Q: What does r2SCAN give for InHo$_{2}$Ge$_{2}$ (space group P4/mbm) (remark: 4f moments left out)?
A: The total magnetic moment per atom is 0.0 μB per atom.